DFT results

hybrid DFT (HSE06) gives tetragonal CaC2 (P42/mnm) a computed band gap Eg of 3.2 eV.